First-principles data

Ir₄ZnAl₃ (space group Im-3m) | r2SCAN | formation enthalpy: -0.88 eV/atom
β-BaB₂O₄ | HSE06 | formation enthalpy: -2.80 eV/atom
GdBiCr2O6 (space group Pmn21) | r2SCAN | formation enthalpy: -2.49 eV/atom
Zn₃Al₂As₄ (space group Amm2) | HSE06 | formation enthalpy: -0.30 eV/atom
SnTe (space group P6₃mc) | r2SCAN+rVV10 | formation enthalpy: -0.25 eV/atom [experiment: SnTe (Fm-3m): formation enthalpy = -60.7 kJ/mol (298 K)]
Ca4In2O (space group I41/amd) | r2SCAN | formation enthalpy: -1.27 eV/atom
Ba₃Lu₂In₂O₉ (space group R3) | r2SCAN | formation enthalpy: -2.88 eV/atom
CuO (space group P6222) | r2SCAN+U | formation enthalpy: -0.73 eV/atom [experiment: CuO (monoclinic, C2/c): formation enthalpy = -0.8043 eV/atom (298 K)]
Cu₂MgTe₂ (space group P-3m1) | HSE06+D3 | formation enthalpy: -0.45 eV/atom
Cu3Ge18O32 (space group Pm) | r2SCAN | formation enthalpy: -1.60 eV/atom
InNbMoTe4 (space group Pbcm) | HSE06 | formation enthalpy: -0.39 eV/atom
InGaTe2 (space group P63mc) | HSEsol | formation enthalpy: -0.41 eV/atom
TlBiO2 (space group I-4) | r2SCAN | formation enthalpy: -1.07 eV/atom
NaY₂SeS₂ (space group P6₃/mmc) | r2SCAN | formation enthalpy: -2.06 eV/atom
ScGaTi₂Sn₂Nb₂O₁₆ (space group P2) | r2SCAN | formation enthalpy: -2.73 eV/atom
Sc6Fe17Ga6As (space group Fm-3m) | r2SCAN | formation enthalpy: -0.25 eV/atom